Computed values

AMSET without the carriers' screening of phonons (r2SCAN's bands fitted to HSE06's, with spin-orbit coupling) run on Cu3NbSe2Te2 [Cmm2, #35] finished: POP share of the total hole scattering rate at 900 K (pure crystal) = 92 %, AMSET p-type PF_best/PF_worst at 900 K and the optimal doping for the best axis = 1.7, peak thermoelectric power factor (PF) for holes along the most favorable axis calculated with AMSET at 900 K = 30.8 μW/(cm K²), AMSET electrical conductivity at 900 K for a hole concentration of 10¹⁹ cm⁻³ = 99 S/cm, hole mobility at p = 10¹⁹ cm⁻³ and 900 K (AMSET) = 62 cm2/V·s